{"compound": "reaction Mo(CH2CHCH2)Cp(CO)2* → Mo(cyclo[CCHCHCHCH])(CH2CHCH2)(CO)2* + H* on Mo(110) precovered with 2.9 CH2CHCH2 per nm²", "system": "1.75 nm² cell", "method": "harmonic transition-state theory on r2SCAN+rVV10//rev-vdW-DF2", "remark": "the same calculation in rev-vdW-DF2 missed its lab check on clean surfaces' barriers; the layer rearranges into a higher form than its reference, and a lower one may exist; the search may have missed a lower arrangement of the layer; may be too fast, as any rise to the separated fragments isn't counted", "log10 of the reactive sticking coefficient at 300 °C, neglecting site blocking by the layer": 0.0}
{"compound": "reaction Ru(cymene)(chd)* → Ru(cyclo[C(CH(CH3)2)CHCHC(CH2)CHCH])(chd)* + H* on Ru(0001) precovered with 10.1 H per nm²", "system": "1.59 nm² cell, chd: 1,3-cyclohexadiene, cymene: p-cymene", "method": "harmonic transition-state theory on rev-vdW-DF2", "remark": "this method missed its lab check on clean surfaces' barriers; the search may have missed a lower arrangement of the layer; any barrier to entering the layer is left out; may be too fast, as any rise to the separated fragments isn't counted", "log10 of the reactive sticking coefficient at 300 °C, neglecting site blocking by the layer": 0.0}